Computed values

hexagonal BaAuSb (#187) by r²SCAN+rVV10 -> volume-normalized absorption cross section of a small nanosphere in water (400–700 nm) 14 μm²/μm³, volume-normalized absorption cross section of a small nanosphere in water (700–1350 nm) 2.0 μm²/μm³
orthorhombic CrMn₂B₄ (#71) by r2SCAN meta-GGA -> volume-normalized absorption cross section of a small nanosphere in water (400–700 nm) 14 μm²/μm³, volume-normalized absorption cross section of a small nanosphere in water (700–1350 nm) 4.9 μm²/μm³
hexagonal Zn₃Ga₂Al (#194) by r2SCAN meta-GGA -> volume-normalized absorption cross section of a small nanosphere in water (400–700 nm) 2.4 μm²/μm³, volume-normalized absorption cross section of a small nanosphere in water (700–1350 nm) 0.51 μm²/μm³
tetragonal ZrTaZn₆ (#123) by r2SCAN meta-GGA -> volume-normalized absorption cross section of a small nanosphere in water (400–700 nm) 16 μm²/μm³, volume-normalized absorption cross section of a small nanosphere in water (700–1350 nm) 7.1 μm²/μm³
LaPtCu4 (F-43m) by r2SCAN meta-GGA -> volume-normalized absorption cross section of a small nanosphere in water (400–700 nm) 16 μm²/μm³, volume-normalized absorption cross section of a small nanosphere in water (700–1350 nm) 6.7 μm²/μm³
orthorhombic SrRhBi₃ (#31) by r²SCAN+rVV10 -> volume-normalized absorption cross section of a small nanosphere in water (400–700 nm) 15 μm²/μm³, volume-normalized absorption cross section of a small nanosphere in water (700–1350 nm) 5.7 μm²/μm³
VMn2Ru (F-43m) by r2SCAN meta-GGA -> volume-normalized absorption cross section of a small nanosphere in water (400–700 nm) 11 μm²/μm³, volume-normalized absorption cross section of a small nanosphere in water (700–1350 nm) 5.1 μm²/μm³
Zr9W4B (P63/mmc) by r2SCAN meta-GGA -> volume-normalized absorption cross section of a small nanosphere in water (400–700 nm) 12 μm²/μm³, volume-normalized absorption cross section of a small nanosphere in water (700–1350 nm) 3.9 μm²/μm³
4H-BaRhO₃ (#194) by r2SCAN meta-GGA -> volume-normalized absorption cross section of a small nanosphere in water (400–700 nm) 7.5 μm²/μm³, volume-normalized absorption cross section of a small nanosphere in water (700–1350 nm) 5.6 μm²/μm³
hexagonal HfTiCSb (#187) by r2SCAN meta-GGA -> volume-normalized absorption cross section of a small nanosphere in water (400–700 nm) 18 μm²/μm³, volume-normalized absorption cross section of a small nanosphere in water (700–1350 nm) 5.5 μm²/μm³
hexagonal Zr₃IrGa₅ (#189) by r2SCAN meta-GGA -> volume-normalized absorption cross section of a small nanosphere in water (400–700 nm) 9.8 μm²/μm³, volume-normalized absorption cross section of a small nanosphere in water (700–1350 nm) 3.7 μm²/μm³
tetragonal CaPd₂Ag₄ (#139) by r2SCAN meta-GGA -> volume-normalized absorption cross section of a small nanosphere in water (400–700 nm) 27 μm²/μm³, volume-normalized absorption cross section of a small nanosphere in water (700–1350 nm) 4.8 μm²/μm³